Within r2SCAN meta-GGA, Cs$_{2}$CaZn$_{2}$O$_{4}$ in C2/m is found to have a volume of 18 Å³/atom.